Computed values

Task: estimate the r2SCAN result for orthorhombic Fe3 Hf4 Pt1 [Pmmm, orthorhombic] (AFM stacking of FM (100) layers).
Answer: density 13.76 g/cm³ and mean distance to the nearest neighbour 2.720 Å

Task: estimate the r2SCAN result for monoclinic Ga1 In1 La3 Pt3 Sn1 [Pm, monoclinic] (under biaxial strain of -3% in the (100) plane).
Answer: lattice constant a 7.695 Å, lattice constant b 4.063 Å, lattice constant c 7.366 Å, density 10.67 g/cm³, mean distance to the nearest neighbour 2.838 Å and shortest distance from In to its first shell of neighbours 2.863 Å

Task: estimate the mBEEF result for triclinic C50H48N6Se2 [P-1, triclinic] (remark: doubtful: it includes the strain energy of another functional's geometry).
Answer: energy of formation 0.00 eV per atom

Q: What does optPBE-vdW give for monoclinic As3 Hf2 Mg2 Pt4 Sb1 [C2, monoclinic] (under biaxial strain of -2.4% in the (001) plane)?
A: The volume is 19.9 Å³ per atom.

Task: estimate the PBEsol+DMFT result for trigonal Au2 Co2 In3 Sb3 [P3m1, trigonal].
Answer: largest lasting moment of a d shell in the paramagnet 0.205 μB, largest instantaneous moment of a d shell 1.381 μB and mass enhancement of the quasiparticles 1.239

Task: estimate the PBE+U result for orthorhombic Ba2 Ca1 O7 V2 [Cmc2_1, orthorhombic].
Answer: volume 13.8 Å³ per atom

Task: estimate the PBEsol+DMFT result for monoclinic S8 Sn2 Ti1 V1 [P2/m, monoclinic] ((001)-plane biaxial strain: +2%, cell clamped out of plane).
Answer: largest lasting moment of a d shell in the paramagnet 0.909 μB, largest instantaneous moment of a d shell 1.870 μB and mass enhancement of the quasiparticles 1.778

Task: estimate the r2SCAN result for stannite Cu2ZnGeTe4.
Answer: volume 27.2 Å³ per atom